Calculated properties

- V$_4$Mo$_3$ (I4/mmm, no. 139): PBEsol average volume per atom 14 Å3/atom
- Li$_5$HF$_4$ (R$\bar{3}$m, no. 166), (0001) in-plane biaxial strain of +3%: PBEsol directionally averaged hole effective mass (harmonic mean) 1.564 mₑ, energy relative to the unstrained structure 6.656 meV per atom, mean in-plane stress (negative in compression) 4.208 GPa
- ScPd$_6$Sb (P4/mmm, no. 123), (100) in-plane biaxial strain of +1.2%: PBEsol average volume per atom 16 Å3/atom
- MoAg (R$\bar{3}$m, no. 166): r2SCAN formation energy from the elements 0.6 eV/atom